First-principles data

| Formula | Case | Functional | Remark | Initial-state O 1s core-level shift (CLS) from the mean O binding energy in the defect-free film [eV] | Initial-state O 1s core-level binding energy shift relative to the same atom in the defect-free structure [eV] |
|---|---|---|---|---|---|
| amorphous InGaZnO4 generated with a cooling rate of 270 K/ps | O atom (bonded to 2 In and 2 Zn; 3.94 Å from the defect) at interstitial H (charge -1; as H on metal; nearest metals In at 1.9 Å, In at 1.9 Å, Zn at 2.9 Å, Ga at 3.1 Å and Zn at 3.7 Å) | DFT-r2SCAN | not checked against measurements; a learned potential made the glass; usually not the lowest form at this charge; without the cell's charged background, about 0.2 eV higher per unit of positive charge; with the core hole its sign may differ | -0.15 | -0.16 |